RPBE//rev-vdW-DF2 run on *CH3CHO → *CH3CO + *H over Pt(111) finished: apparent activation energy relative to the gas-phase reactant = 0.47 eV
PBEsol + harmonic transition-state theory on rescaled r2SCAN geometries and vibrations run on titanium diboride (space group P6/mmm, No. 191), F_{i} migration, transport along [001], the axis of lowest mobility (remark: not checked against measurements; most of the impurity would be trapped at vacancies, so a measured diffusivity would be lower) finished: base-10 logarithm of the diffusivity D (m²/s) at 100 °C = -37.8, base-10 logarithm of the diffusivity D (m²/s) at 400 °C = -23.5, base-10 logarithm of the diffusivity D (m²/s) at 800 °C = -16.9, Arrhenius activation energy E_a of diffusion at 400 °C = 2.38 eV, log₁₀[D₀/(m² s⁻¹)] at 400 °C = -5.7
ωB97X-D3(BJ) run on gaseous Rh(C2H5)(MeCp)I finished: dipole moment = 5.81 D
HSE06 on r2SCAN+rVV10 geometries run on polar orthorhombic (Pca21) HfO2 with La on 12.5% of the cation sites and compensating vacancies on 3.12% of the O sites, with the dopants filling adjacent cation planes in turn, normal to the polar phase's a axis, stress-free, Hf28La4O62 cell, uniform polarization reversal with oxygen crossing the cation planes, through Pbcm (remark: not checked against measurements; includes an atom's hop to another site) finished: ferroelectric switching energy barrier = 196.0 meV per formula unit
G0W0@ωB97X-D3(BJ)//ωB97X-D3(BJ) run on gaseous CoCl2(NH3), name: amminedichlorocobalt (remark: not checked against measurements) finished: electron binding energy of occupied level 7, numbered downward from the highest with degenerate levels taken together = 11.6 eV, electron binding energy of occupied level 8, numbered downward from the highest with degenerate levels taken together = 11.7 eV, electron binding energy of occupied level 9, numbered downward from the highest with degenerate levels taken together = 11.8 eV, electron binding energy of occupied level 10, numbered downward from the highest with degenerate levels taken together = 11.9 eV, electron binding energy of occupied level 11, numbered downward from the highest with degenerate levels taken together = 12.8 eV, electron binding energy of occupied level 12, numbered downward from the highest with degenerate levels taken together = 12.9 eV
PBEsol on r2SCAN geometries run on tungsten semicarbide (space group P-31m, No. 162), Ta solute, chemical potentials bounded by the elemental phases or spontaneous vacancy formation, competing compounds not considered (remark: the same calculation in r2SCAN missed its lab check) finished: activation energy for W-vacancy-mediated diffusion at equilibrium under W-rich conditions, referenced to the most stable site = 4.96 eV, equilibrium E_a for W-vacancy-assisted diffusion from the ground-state site, C-rich = 4.85 eV
PBEsol on HSE06 geometries run on monoclinic zirconium dioxide, Nb_{Zr}-F_{i} complex, charge -2, spin 1, about C1 symmetry, nucleus: Zr with 7 O at 2.08 to 2.25 Å, 3.51 Å from the atom with the most spin finished: N↑ − N↓ in the atom's Voronoi cell = 0.014 electrons
DFT-PBEsol run on diffusion of the pair of substitutional As and a vacancy on Si sites along the Σ19 (331)[1-10] symmetric tilt grain boundary in diamond-cubic Si, defect charge 0 (remark: not checked against measurements) finished: segregation energy ΔE_seg measured from the same defect in the bulk Si lattice (negative = attractive) = -0.93 eV
HSE06 on r2SCAN+rVV10 geometries run on an antiparallel bilayer of GaSe-type InS in AbbA BaaB stacking, sites lettered from the bottom, anions in capitals (remark: not checked against measurements) finished: theoretical band gap = 2.31 eV
DFT-r2SCAN run on amorphous In-Zn oxide (In:Zn = 1:3), Zn atom (bonded to 4 O; 3.11 Å from the defect) at interstitial H (charge +1; as a hydroxyl; nearest metals Zn at 2.4 Å, Zn at 2.4 Å, Zn at 2.6 Å, In at 2.6 Å and In at 2.9 Å) (remark: not checked against measurements; a learned potential made the glass; without the cell's charged background, about 0.2 eV higher per unit of positive charge; with the core hole its sign may differ) finished: Zn 1s BE shift (initial state only) vs. mean Zn BE of the defect-free film = -0.08 eV, initial-state Zn 1s core-level binding energy shift relative to the same atom in the defect-free structure = 0.02 eV
DFT-HSE06 run on wurtzite AlN (space group P63mc), Mg on Al's site next to interstitial H, charge -1, spin 1/2, about Cs symmetry, nucleus: Mg with 4 N at 2.02 to 2.05 Å, part of the defect, 2.32 Å from the atom with the most spin (remark: this charge is never the stable one; the isotropic part lacks core polarization) finished: smallest-magnitude principal value of the ²⁵Mg hyperfine tensor = 0.01 MHz, intermediate-magnitude principal value of the ²⁵Mg hyperfine tensor = -0.04 MHz, largest-magnitude ²⁵Mg A-tensor eigenvalue = -0.55 MHz
DFT-r2SCAN run on a-InGaZnO (In:Ga:Zn = 1:2:1), In atom (with a share of the trapped electrons; neighbours O at 2.14, 2.22, 2.27, 2.42 and 2.45 Å; nearest metal Zn at 3.02 Å; 3.4 Å from the defect) at an O vacancy holding one H (charge -1; as H on metal; the missing O was bonded to 2 In, 1 Ga and 1 Zn; nearest metals Zn at 1.9 Å, In at 2.3 Å, In at 2.3 Å, Ga at 2.5 Å and In at 3.4 Å) (remark: such values missed their lab check, which had only other elements; a learned potential made the glass; it may ionize in a larger cell; metals trap two of the electrons, and in HSE06 such forms are almost never as stable as charge +1; the sign means little, as η is near 1) finished: ¹¹⁵In quadrupolar coupling constant C_Q = 172 MHz, quadrupolar asymmetry = 0.83
r2SCAN+rVV10 run on zinc blende Zn0.67Mg0.33O with Se on 4.17% of the anion sites, stress-free, one quasi-random Zn32Mg16O46Se2 cell finished: effective number of nearest neighbors of Se = 4.0, mean interatomic distance from Se to its bonded neighbors = 2.348 Å
DFT-r2SCAN run on zircon-type hafnium orthosilicate, F_{O}-Ti_{Hf} complex, Cs-symmetric defect, net charge 0 finished: F–Si bond length at the defect = 1.645 Å, net spin magnetic moment = 1 Bohr magnetons
PBEsol ΔSCF on r2SCAN+rVV10 geometries run on bixbyite (Ia-3) In2O3 with a hydroxylated (111) face carrying bridging OH at an areal density of 3.4 nm⁻², C atom (in C12H33HfN4; bonded to 3 H and C; one of 4 alike) of reacted Hf(NEtMe)4 (turned into C12H33HfN4 (with H from the slab, on O)), coverage 0.56 × 10¹⁴ cm⁻² (remark: not checked against measurements; other products may be lower) finished: C 1s XPS chemical shift with respect to C bonded to 3 H and one C in gaseous tetrakis(ethylmethylamido)hafnium = -0.72 eV
PBE0-D3(BJ)/SMD//B3LYP-D4 run on combined attack of HF(aq) and H3O⁺(aq) that cleaves the Si–N bond in silicon nitride modeled as the cluster Si(NHSiH3)(OH)2-NHSiH3, reactants plus 3 explicit H2O, preformed etchant complex conc. 1 M, associative mechanism (remark: this method missed its lab check; no saddle was found, so a constrained structure stands in for it) finished: Gibbs free energy of TS3 (Si-N bond cleavage) relative to the separated reactants at 25 °C = -9.6 kJ/mol